Simulation summary

formula  symmetry  case  method  cubic forces at classical thermal displacements percent of harmonic  four phonon percent of heat carrying phonons scattering  tunnelling percent of conductivity
Mg3ZnO4  Cmmm  at 300 K  r2SCAN meta-GGA  14  10  4
TiP2S8  P-4n2  at 600 K  r²SCAN+rVV10  23  22  41